Simulation summary

compound & symmetry & case & theory & remark & S at carrier concentration 1e+18 cm⁻³ and T = 600 K [uV/K] & S at carrier concentration 1e+19 cm⁻³ and T = 600 K [uV/K] & S at carrier concentration 1e+20 cm⁻³ and T = 600 K [uV/K] & S at carrier concentration 1e+21 cm⁻³ and T = 600 K [uV/K] \\
\hline
SrYScTe4 & P2/m & n-type carriers & r2SCAN with spin–orbit coupling & The undoped crystal's own electrons and holes change the coefficient by 10 μV/K or more up to 10¹⁸ per cm³ at 600 K and up to 10¹⁹ at 900 K, and the second set's often at heavier doping and lower temperature too. Those values hang on the gap, and on giving electrons and holes the same relaxation time. r2SCAN usually makes a gap too narrow. HSE06 gives these bands a gap of 0.73 eV & -231 & -365 & -194 & -74 \\
LaAg(CO3)2 & C2/c & n-type carriers & r2SCAN with spin–orbit coupling & - & -563 & -366 & -179 & -45 \\
Cu2MgRh4S8 & R-3m & electrons & HSE06 with spin–orbit coupling & - & -589 & -392 & -203 & -63 \\
zircon-type HfSiO4 & - & n-type carriers & HSE06 with spin–orbit coupling & - & -819 & -620 & -422 & -222 \\
GeO2 & Ama2 & holes in the valence band & HSE06 with spin–orbit coupling & The holes are so heavy that they may hop rather than move in bands, which the calculation assumes & 881 & 682 & 484 & 289 \\
Ag2CdSnTe2Se2 & Fmm2 & holes in the valence band & HSE06 with spin–orbit coupling & - & 325 & 346 & 191 & 86 \\
CaAg6F8 & R-3 & holes in the valence band & HSE06 with spin–orbit coupling & The holes are so heavy that they may hop rather than move in bands, which the calculation assumes & 833 & 635 & 436 & 237 \\
kalicinite (KHCO3) & - & n-type carriers & HSE06 with spin–orbit coupling & - & -563 & -366 & -178 & -53 \\
Sr2SnSeS3 & Ama2 & n-type carriers & r2SCAN with spin–orbit coupling & - & -556 & -362 & -193 & -84 \\
PbC12N4H10Cl2 & P-1 & n-type carriers & HSE06 with spin–orbit coupling & - & -688 & -490 & -292 & -94 \\
Pr2O2Se & P-3m1 & n-type carriers & r2SCAN with spin–orbit coupling & - & -585 & -388 & -199 & -63 \\
Y2MgGe2 & P4/mbm & holes in the valence band & HSE06 with spin–orbit coupling & - & 3 & 3 & 3 & 2 \\